Simulation summary

Crystal, Case, Method, Remark, Result
amorphous gallium-zinc oxide (1:1 Ga:Zn), "O atom (bonded to 2 Ga and 1 Zn; 2.71 Å from the defect) at interstitial H (charge +1; as a hydroxyl; nearest metals Ga at 2.3 Å, Zn at 2.4 Å, Zn at 2.5 Å, Ga at 2.7 Å and Ga at 2.8 Å)", LAK on r2SCAN geometries, such values missed their lab check; a learned potential made the glass, ¹⁷O quadrupolar coupling constant C_Q 4.86 MHz
"amorphous mixed oxide of indium, gallium and zinc in the atomic proportions 1:4:1", "O atom (bonded to 1 In and 2 Ga; 3.56 Å from the defect) at interstitial H (charge +1; as a hydroxyl; nearest metals Ga at 2.4 Å, Zn at 2.5 Å, Ga at 3.1 Å, Ga at 3.2 Å and Ga at 3.3 Å)", HSE06 on r2SCAN geometries, such values missed their lab check; a learned potential made the glass; includes a lasting rearrangement of the glass, ¹⁷O quadrupolar coupling constant C_Q 6.07 MHz
amorphous indium-gallium oxide (2:1 In:Ga), "O atom (bonded to 1 In and 2 Ga; 3.26 Å from the defect) at an O vacancy (charge 0; the missing O was bonded to 2 In and 1 Ga; nearest metals Ga at 1.6 Å, In at 2.0 Å, In at 2.6 Å, In at 3.1 Å and In at 3.4 Å)", LAK on r2SCAN geometries, such values missed their lab check; a learned potential made the glass, ¹⁷O quadrupolar coupling constant C_Q 4.37 MHz
a-InGaZnO4 obtained at a quenching rate of 3 K ps⁻¹, "O atom (bonded to 1 Ga and 2 Zn; 3.05 Å from the defect) at interstitial H (charge -1; as a hydroxyl; nearest metals Ga at 2.3 Å, Zn at 2.4 Å, Zn at 2.5 Å, Zn at 2.6 Å and In at 2.6 Å)", r2SCAN, "such values missed their lab check; a learned potential made the glass; it may ionize in a larger cell; metals trap two of the electrons, and in HSE06 such forms are almost never as stable as charge +1", ¹⁷O quadrupolar coupling constant C_Q 4.30 MHz; quadrupole asymmetry parameter η 0.57
amorphous gallium-zinc oxide (1:2 Ga:Zn), "O atom (bonded to 1 Ga and 2 Zn; 3.62 Å from the defect) at an O vacancy (charge +2; the missing O was bonded to 1 Ga and 2 Zn; nearest metals Zn at 2.1 Å, Zn at 2.1 Å, Ga at 2.5 Å, Zn at 2.9 Å and Zn at 3.3 Å)", r2SCAN, such values missed their lab check; a learned potential made the glass; includes a lasting rearrangement of the glass, ¹⁷O quadrupolar coupling constant C_Q 4.68 MHz; quadrupole asymmetry parameter η 0.72
amorphous In-Zn oxide (In:Zn = 2:1), "O atom (bonded to 4 In at 2.14 to 2.34 Å), defect-free, quenched sample 5", r2SCAN with semicore states, such values missed their lab check; a learned potential made the glass, ¹⁷O quadrupolar coupling constant C_Q 2.50 MHz
"amorphous mixed oxide of indium, gallium and zinc in the atomic proportions 2:3:1", "O atom (bonded to 2 In, 1 Ga and 1 Zn; 3.52 Å from the defect) at an O vacancy holding two H (charge 0; as two H on metals; the missing O was bonded to 1 In and 2 Ga; nearest metals Ga at 1.8 Å, In at 2.2 Å, Ga at 2.4 Å, Ga at 3.4 Å and Ga at 3.8 Å)", LAK on r2SCAN geometries, such values missed their lab check; a learned potential made the glass, ¹⁷O quadrupolar coupling constant C_Q -2.35 MHz
amorphous In-Ga oxide (In:Ga = 1:5), "O atom (bonded to 1 In and 2 Ga at 1.79 to 2.12 Å), defect-free, quenched sample 4", LAK on r2SCAN geometries, such values missed their lab check; a learned potential made the glass, ¹⁷O quadrupolar coupling constant C_Q 4.98 MHz
"amorphous mixed oxide of indium, gallium and zinc in the atomic proportions 2:1:3", "O atom (bonded to 1 In, 1 Ga and 1 Zn at 1.84 to 2.09 Å), quenched, defect-free, sample ID 6", LAK on r2SCAN geometries, such values missed their lab check; a learned potential made the glass, ¹⁷O quadrupolar coupling constant C_Q 3.94 MHz
amorphous gallium-zinc oxide (2:1 Ga:Zn), "O atom (bonded to 2 Ga and 1 Zn; to 2 Ga and 2 Zn without the defect; 2.90 Å from the defect) at an O vacancy (charge 0; the missing O was bonded to 2 Ga and 1 Zn; nearest metals Ga at 1.4 Å, Ga at 1.6 Å, Zn at 2.4 Å, Ga at 3.1 Å and Ga at 3.3 Å)", HSE06 on r2SCAN geometries, such values missed their lab check; a learned potential made the glass, ¹⁷O quadrupolar coupling constant C_Q 4.32 MHz
amorphous gallium-zinc oxide (5:1 Ga:Zn), "O atom (bonded to 3 Ga; 3.23 Å from the defect) at an O vacancy (charge +2; the missing O was bonded to 2 Ga and 1 Zn; nearest metals Ga at 1.8 Å, Zn at 2.4 Å, Ga at 2.5 Å, Ga at 3.2 Å and Ga at 3.5 Å)", HSE06 on r2SCAN geometries, such values missed their lab check; a learned potential made the glass, ¹⁷O quadrupolar coupling constant C_Q 4.23 MHz
"amorphous mixed oxide of indium, gallium and zinc in the atomic proportions 2:1:1", "O atom (bonded to 3 In; 3.44 Å from the defect) at an O vacancy with one H 2.3 Å away (charge -1; as H on metal; the missing O was bonded to 1 In, 1 Ga and 1 Zn; the metals nearest to the vacant site are Ga at 1.6 Å, In at 1.8 Å, Zn at 2.6 Å, Zn at 2.9 Å and Ga at 3.4 Å)", r2SCAN, "such values missed their lab check; a learned potential made the glass; metals trap two of the electrons, and in HSE06 such forms are almost never as stable as charge +1", ¹⁷O quadrupolar coupling constant C_Q 3.87 MHz; quadrupole asymmetry parameter η 0.46
"amorphous mixed oxide of indium, gallium and zinc in the atomic proportions 3:1:1", "O atom (bonded to 3 In; 2.94 Å from the defect) at an O vacancy with one H 3.9 Å away (charge +1; as H on metal; the missing O was bonded to 1 In and 3 Zn; the metals nearest to the vacant site are Zn at 2.0 Å, Zn at 2.1 Å, Zn at 2.4 Å, In at 2.5 Å and In at 3.0 Å)", HSE06 on r2SCAN geometries, such values missed their lab check; a learned potential made the glass, ¹⁷O quadrupolar coupling constant C_Q 5.30 MHz
amorphous indium-gallium oxide (3:1 In:Ga), "O atom (bonded to 3 In; to 4 In without the defect; 3.06 Å from the defect) at interstitial H (charge -1; as a hydroxyl; nearest metals In at 2.6 Å, In at 2.6 Å, In at 2.7 Å, In at 2.7 Å and In at 3.1 Å)", LAK on r2SCAN geometries, "such values missed their lab check; a learned potential made the glass; metals trap two of the electrons, and in HSE06 such forms are almost never as stable as charge +1; includes a lasting rearrangement of the glass", ¹⁷O quadrupolar coupling constant C_Q 4.83 MHz
amorphous indium-gallium oxide (1:2 In:Ga), "O atom (bonded to 2 In and 1 Ga; 2.92 Å from the defect) at an O vacancy holding two H (charge 0; as two H on metals; the missing O was bonded to 3 Ga; nearest metals Ga at 1.9 Å, Ga at 2.3 Å, Ga at 2.7 Å, Ga at 3.0 Å and Ga at 3.3 Å)", HSE06 on r2SCAN geometries, such values missed their lab check; a learned potential made the glass; includes a lasting rearrangement of the glass, ¹⁷O quadrupolar coupling constant C_Q 5.01 MHz
amorphous indium-zinc oxide (5:1 In:Zn), "O atom (bonded to 3 In and 1 Zn; 2.64 Å from the defect) at an O vacancy holding one H (charge +1; as H on metal; the missing O was bonded to 3 In and 1 Zn; nearest metals In at 1.8 Å, In at 2.0 Å, Zn at 2.2 Å, In at 2.4 Å and In at 3.4 Å)", LAK on r2SCAN geometries, such values missed their lab check; a learned potential made the glass; includes a lasting rearrangement of the glass, ¹⁷O quadrupolar coupling constant C_Q 1.52 MHz
a-Ga2O3, "O atom (bonded to 3 Ga at 1.91 to 2.03 Å), quenched, defect-free, sample ID 7", r2SCAN with semicore states, such values missed their lab check; a learned potential made the glass, ¹⁷O quadrupolar coupling constant C_Q 3.21 MHz
amorphous Ga-Zn oxide (Ga:Zn = 1:5), "O atom (bonded to 4 Zn; 3.21 Å from the defect) at an O vacancy (charge 0; the missing O was bonded to 5 Zn; nearest metals Zn at 1.9 Å, Zn at 2.0 Å, Zn at 2.1 Å, Zn at 2.4 Å and Zn at 2.6 Å)", LAK on r2SCAN geometries, such values missed their lab check; a learned potential made the glass, ¹⁷O quadrupolar coupling constant C_Q 2.91 MHz
"amorphous mixed oxide of indium, gallium and zinc in the atomic proportions 3:2:1", "O atom (bonded to 3 In and 1 Zn at 2.11 to 2.32 Å), quenched, defect-free, sample ID 3", r2SCAN with semicore states, such values missed their lab check; a learned potential made the glass, ¹⁷O quadrupolar coupling constant C_Q -3.22 MHz
"amorphous mixed oxide of indium, gallium and zinc in the atomic proportions 1:3:6", "O atom (bonded to 2 Ga and 1 Zn; 2.94 Å from the defect) at an O vacancy (charge 0; the missing O was bonded to 2 Ga and 2 Zn; nearest metals Ga at 1.5 Å, Zn at 1.6 Å, Zn at 2.3 Å, Ga at 2.7 Å and Ga at 3.5 Å)", HSE06 on r2SCAN geometries, such values missed their lab check; a learned potential made the glass, ¹⁷O quadrupolar coupling constant C_Q 5.93 MHz
"amorphous mixed oxide of indium, gallium and zinc in the atomic proportions 10:1:1", "O atom (bonded to 4 In; 2.72 Å from the defect) at interstitial H (charge -1; as a hydroxyl; nearest metals Zn at 2.5 Å, In at 2.6 Å, In at 2.8 Å, In at 2.9 Å and In at 3.3 Å)", HSE06 on r2SCAN geometries, "such values missed their lab check; a learned potential made the glass; it may ionize in a larger cell; metals trap two of the electrons, and in HSE06 such forms are almost never as stable as charge +1; the sign means little, as η is near 1", ¹⁷O quadrupolar coupling constant C_Q -3.45 MHz
"amorphous mixed oxide of indium, gallium and zinc in the atomic proportions 4:1:1", "O atom (bonded to 4 In at 2.10 to 2.22 Å), quenched, defect-free, sample ID 5", r2SCAN with semicore states, such values missed their lab check; a learned potential made the glass, ¹⁷O quadrupolar coupling constant C_Q -1.81 MHz
a-In2O3, "O atom (bonded to 4 In; 2.68 Å from the defect) at an O vacancy (charge +2; the missing O was bonded to 4 In; nearest metals In at 2.3 Å, In at 2.5 Å, In at 2.5 Å, In at 2.7 Å and In at 3.7 Å)", LAK on r2SCAN geometries, such values missed their lab check; a learned potential made the glass, ¹⁷O quadrupolar coupling constant C_Q 2.81 MHz
amorphous In-Ga-Zn oxide (In:Ga:Zn = 1:2:1), "O atom (bonded to 3 Ga at 1.88 to 1.95 Å), defect-free, quenched sample 7", r2SCAN with semicore states, such values missed their lab check; a learned potential made the glass, ¹⁷O quadrupolar coupling constant C_Q 6.40 MHz